| crystal | case | theory | remark | thermochemical threshold energy at 0 K [eV] |
|---|---|---|---|---|
| the gas-phase dissociative electron attachment e⁻ + BF2I → BFI⁻ + F | - | ωB97M-V//ωB97X-D3(BJ) | not checked against measurements | 5.05 |
| gas-phase dissociative ionization e⁻ + SiMe3Br → SiMe2Br + CH3⁺ + 2 e⁻ | - | B2GP-PLYP-D3(BJ)//ωB97X-D3(BJ) | not checked against measurements | 13.60 |
| gas-phase dissociative ionization e⁻ + Se(NH2)(OiPr) → Se(NH2) + OiPr⁺ (rearranged) + 2 e⁻ | - | B2GP-PLYP-D3(BJ)//ωB97X-D3(BJ) | not checked against measurements | 7.89 |
| the gas-phase ion-pair formation e⁻ + SiF2(SMe) → SiF2⁺ + SMe⁻ + e⁻ | - | r2SCAN-D4//ωB97X-D3(BJ) | not checked against measurements | 10.66 |
| gas-phase dissociative electron attachment e⁻ + GaH(OEt) → GaH + OEt⁻ | - | B2GP-PLYP-D3(BJ)//ωB97X-D3(BJ) | not checked against measurements | 0.81 |
| the gas-phase dissociative electron attachment e⁻ + SnOCl → SnO⁻ + Cl | - | ωB97M-V//ωB97X-D3(BJ) | not checked against measurements | 1.36 |
| gas-phase EI fragmentation pathway HfOBr + e⁻ → HfO + Br⁺ + 2e⁻ | - | B2GP-PLYP-D3(BJ)//ωB97X-D3(BJ) | not checked against measurements | 15.32 |
| gas-phase dissociative ionization e⁻ + RuCpEt → RuEt + Cp⁺ + 2 e⁻ | - | PBE0-D3(BJ)//ωB97X-D3(BJ) | not checked against measurements; a species has a lower, rearranged form | 12.31 |
| gas-phase dissociative ionization e⁻ + Cu(NH2)(acac) → Cu(NH2) + acac⁺ (rearranged) + 2 e⁻ | acac: acetylacetonato | PBE0-D3(BJ)//ωB97X-D3(BJ) | not checked against measurements | 11.69 |
| dissociative electron capture by gaseous SnClBr to give SnBr⁻ and atomic chlorine | - | B2GP-PLYP-D3(BJ)//ωB97X-D3(BJ) | not checked against measurements | 2.51 |
| gas-phase ion-pair formation e⁻ + AlMe(SH) → Al(SH)⁺ + CH3⁻ + e⁻ | - | B2GP-PLYP-D3(BJ)//ωB97X-D3(BJ) | not checked against measurements | 10.19 |
| gas-phase dissociative electron attachment e⁻ + Ta(NtBu)(NMe2) → Ta(NMe2) + NtBu⁻ | - | r2SCAN-D4//ωB97X-D3(BJ) | not checked against measurements | 5.48 |
| gas-phase dissociative electron attachment e⁻ + Pt(CO)2(NCMe) → Pt(CO)2⁻ + MeCN | NCMe: acetonitrile | ωB97M-V//ωB97X-D3(BJ) | not checked against measurements | -0.46 |
| ion-pair production in the gas phase (e + SnF$_{3}$I → SnF$_{2}$I⁺ + F⁻ + e) | - | r2SCAN-D4//ωB97X-D3(BJ) | not checked against measurements | 10.20 |
| dissociative electron attachment to gas-phase OsH producing Os⁻ and H | - | ωB97M-V//ωB97X-D3(BJ) | not checked against measurements | 1.84 |
| gas-phase dissociative ionization e⁻ + SiEt2Cl2 → SiEtCl2 + C2H5⁺ + 2 e⁻ | - | r2SCAN-D4//ωB97X-D3(BJ) | not checked against measurements | 11.73 |
| neutral loss of NH$_{3}$ on electron ionization of gaseous SiCl(NH$_{3}$) (products: SiCl⁺ + NH$_{3}$ + 2 e⁻) | - | ωB97M-V//ωB97X-D3(BJ) | not checked against measurements | 7.95 |
| gas-phase dissociative electron attachment e⁻ + HfCl2(OMe)2 → HfCl2(OMe)⁻ + OCH3 | - | PBE0-D3(BJ)//ωB97X-D3(BJ) | not checked against measurements | 4.22 |
| gas-phase DI channel e⁻ + VOF$_{3}$ → 2e⁻ + VF$_{3}$⁺ + O | - | CCSD(T)//ωB97X-D3(BJ) | not checked against measurements; some of this molecule's thresholds have a large triples correction | 16.08 |
| neutral loss of CF$_{3}$ on electron ionization of gaseous AsH$_{2}$(CF$_{3}$) (products: AsH$_{2}$⁺ + CF$_{3}$ + 2 e⁻) | - | B2GP-PLYP-D3(BJ)//ωB97X-D3(BJ) | not checked against measurements | 11.98 |
| gas-phase ion-pair formation e⁻ + GeMeF → GeF⁺ + CH3⁻ + e⁻ | - | r2SCAN-D4//ωB97X-D3(BJ) | not checked against measurements | 10.37 |
| the gas-phase ion-pair formation e⁻ + SnH2(OH)2 → SnH2(OH)⁺ + OH⁻ + e⁻ | - | B2GP-PLYP-D3(BJ)//ωB97X-D3(BJ) | not checked against measurements | 9.64 |
| the gas-phase dissociative ionization e⁻ + CF3CH2I → CF3⁺ + CH2I + 2 e⁻ | parent molecule: 1,1,1-trifluoro-2-iodoethane | ωB97M-V//ωB97X-D3(BJ) | - | 13.09 |
| gas-phase dissociative electron attachment e⁻ + PH2Ph → PH2⁻ + Ph | - | CCSD(T)//ωB97X-D3(BJ) | not checked against measurements | 2.29 |